DFT-PBEsol predicts that ordered In0.5Ga0.5Te in I4cm, #108 has an energy relative to the I222 structure of -46.63 meV/atom.